Compound & Space group & System & Theory & Remark & Result \\
\hline
B1 yttrium monoselenide & - & r2SCAN structure & r2SCAN with spin–orbit coupling & the lattice has imaginary phonons at 295 K in one or more functionals & specific Sharvin conductance, (001) plane 0.640 ×10¹⁵ S/m²; specific Sharvin conductance, (110) plane 0.709 ×10¹⁵ S/m²; specific Sharvin conductance, (111) plane 0.734 ×10¹⁵ S/m² \\
a-HfO$_{2}$ with a surface OH coverage of 6.7 per nm² & - & reaction C6H11O* + H2 → C6H12O + H* at a full inhibitor layer of 3-hexyne (bound by hexyne + H* → C6H11*; 2.5 per nm²), 1.19 nm² cell & rev-vdW-DF2//r2SCAN+rVV10 & r2SCAN+rVV10 missed its lab check on layers' densities and losses; a lower path may exist; one patch of a glass that a learned potential made; the reference surface relaxed to a lower form & transition-state energy referenced to the reactants at infinite separation 1.42 eV \\
V_N near the Si$_{3}$N$_{4}$/GaN interface on the polar faces of GaN & - & 4.0 Å into the amorphous Si3N4 from interface 2, the N face, (000-1), of GaN against Si3N4, at a site bonded to 3 Si & TASK & one site in one model; the defect moves or rebonds away from this site; the same calculation in HSE06 missed its lab check & effective electron correlation energy, U_eff, of the defect in charge state 0 -1.41 eV \\
H2O adsorbed on Ru(10-15) precovered with 1.8 acac per nm² & - & 1.69 nm² cell, acac: acetylacetonate & r2SCAN+rVV10//rev-vdW-DF2 & the same calculation in rev-vdW-DF2 missed its lab check on clean surfaces & E$_{ad}$ (negative = bound) -1.35 eV \\
a-SiO$_{2}$ with a surface OH coverage of 4.1 per nm² & - & reaction O-H* + MoOCl4 → O-MoCl4(OH)*, 1.45 nm² cell, gas at 10 Pa & transition-state theory on ωB97M-V//r2SCAN+rVV10 & r2SCAN+rVV10 missed its lab check on sticking probabilities; one patch of a glass that a learned potential made; the product can fall back, so it assumes a further step that takes 1 s; the product is barely a minimum; the slab has a lower form; with estimated vibrations & log10 of the net rate per site in s⁻¹ at 150 °C, ignoring competing reactions -16.2; log10 of the net rate per site in s⁻¹ at 250 °C, ignoring competing reactions -15.8; log10 of the net rate per site in s⁻¹ at 350 °C, ignoring competing reactions -15.6; log10 of the net rate per site in s⁻¹ at 450 °C, ignoring competing reactions -15.4 \\
gas-phase dissociative electron attachment e⁻ + Nb(NtBu)Cl3 → NbCl3⁻ + NtBu & - & - & r2SCAN-D4//ωB97X-D3(BJ) & not checked against measurements & thermodynamic energy threshold E$_{thr}$ at 0 K 3.56 eV \\
β-Si$_{3}$N$_{4}$(0001) surface terminated with 6.0 OH nm⁻² and 6.0 NH nm⁻² & - & reaction O-[C3H9Si]* + MoO2Cl2 → O-MoOCl2(O[C3H9Si])* at a full inhibitor layer of (dimethylamino)trimethylsilane (bound by SiMe3(NMe2) + H* → SiC3H9* + C2H7N; 2.0 per nm²), 1.50 nm² cell & r2SCAN+rVV10 & the slab has a lower form & Bader charge on the reacting Si atom in the transition state 3.01 e; Bader charge on the reacting Mo atom in the transition state 2.44 e \\
SiBr$_{2}$* dissociation to SiBr* + Br* over the hexagonal MoSi$_{2}$(10-11) surface with Si termination & - & - & optB88-vdW//rev-vdW-DF2 & the same calculation in rev-vdW-DF2 missed its lab check & forward barrier E$_{a}$,fwd, referenced to the adsorbed reactant 0.25 eV; apparent activation energy relative to the gas-phase reactant -2.18 eV \\
CHClBr⁻ + I dissociation channel of electron attachment to an isolated CHClBrI molecule & - & - & r2SCAN-D4//ωB97X-D3(BJ) & not checked against measurements & thermodynamic energy threshold E$_{thr}$ at 0 K 0.34 eV \\
O-deficient, N-doped monoclinic HfO$_{2}$ (P21/c), 9.38% of anion sites holding N and 4.69% of O sites empty for charge neutrality & - & stress-free, Hf32O55N6 cell & HSE06 on r2SCAN+rVV10 geometries & not checked against measurements & energy of the highest filled state with respect to the polar Pca2_1 phase's, with the anions as the alignment reference -0.01 eV; ΔE$_{C}$ relative to the polar Pca21 phase (aligned at the anions) -0.14 eV \\
gallium(III) phosphide & No. 216 & Te_P at the (111) CTB, a rotation twin, charge +1 & PBEsol on rescaled r2SCAN geometries (VASP) & not checked against measurements; uncertain by about 0.005 eV from the potential step across the fault & dopant segregation energy at the site closest to the fault plane, taken from the side of the polar fault with the lower dopant energy, negative values meaning segregation is favored -0.035 eV \\
zircon-type hafnium orthosilicate & - & S replacing O & r2SCAN with HSE06 band edges & a further charge may be stable & most positive stable charge state 4 e; lower limit of the stable charge states -2 e \\
adsorbed AlH(N(CH$_{3}$)$_{2}$) on IrAl(110) with Al/Ir termination & - & - & r2SCAN+rVV10//rev-vdW-DF2 & the same calculation in rev-vdW-DF2 missed its lab check; a bond is so stretched that an adsorbate may be little more than its pieces & formation energy w.r.t. Al(s) + CH$_{4}$(g) + NH$_{3}$(g) + H$_{2}$(g) -0.98 eV \\
bare molybdenum(110) & - & reaction Mo(NtBu)2(NMe2)2 → Mo(NtBu)2(NMe2)* + NMe2* (Mo(NtBu)2(NMe2)2 = bis(tert-butylimido)bis(dimethylamido)molybdenum), 1.54 nm² cell & RPBE//r2SCAN+rVV10 & r2SCAN+rVV10 missed its lab check on barriers & E$_{TS}$ − E$_{IS}$, with the adsorbed state as initial state (IS) 0.46 eV; transition-state energy referenced to the reactants at infinite separation 0.05 eV \\
AlH$_{3}$Br adsorbed on the Al-terminated (110) surface of γ-TiAl & - & - & optB88-vdW//rev-vdW-DF2 & the same calculation in rev-vdW-DF2 missed its lab check; a bond is so stretched that an adsorbate may be little more than its pieces; some starts fell apart, so it may be short-lived & E$_{form}$ (ref. Al(s), HBr(g), H$_{2}$(g)) -2.77 eV \\
gas-phase dissociative ionization e⁻ + Ru(C2Me2)(CO)3 → Ru(C2Me2)(CO)2⁺ (rearranged) + CO + 2 e⁻ & - & C2Me2: 2-butyne & B2GP-PLYP-D3(BJ)//ωB97X-D3(BJ) & not checked against measurements & thermodynamic energy threshold E$_{thr}$ at 0 K 9.10 eV \\